DFT results

* bcc Mo(100)/cubic SrO(100) interface: r2SCAN+rVV10 (remark: this method failed a lab check: work of separation) work of separation 1.44 J/m²
* orthorhombic ZrPtGe(100)/L12 NbRh3(100) interface: r2SCAN+rVV10 work of separation 4.77 J/m², shortest distance across 2.51 Å, contact potential -0.980 eV
* Fm-3m Pt(111) on R-3c Ti2O3(0001): r2SCAN+rVV10 work of separation 3.27 J/m², shortest distance across 2.30 Å
* Fd-3m Mg2GeO4(111) on R-3m RbLuO2(0001): r2SCAN+rVV10 work of separation 0.770 J/m², shortest distance across 2.04 Å, interface dipole 2.00 eV
* monoclinic Cu2SiS3(010)/zinc-blende AlSb(110) interface: r2SCAN+rVV10 work of separation 0.658 J/m², shortest distance across 2.37 Å, interface dipole 0.673 eV
* tetragonal ZrO2(001)/TiSi2-type RuAl2(101) interface: r2SCAN+rVV10 work of separation 1.46 J/m², shortest distance across 1.82 Å, interface dipole -0.510 eV
* P6/mmm ZrB2(0001) on Pnma BaCl2(001), fit 3: r2SCAN+rVV10 (remark: this method failed a lab check: work of separation) work of separation 0.787 J/m²
* orthorhombic RuB2(110)/trigonal CaZn2As2(0001) interface, fit 4: r2SCAN+rVV10 (remark: this method failed a lab check: work of separation) work of separation 1.32 J/m²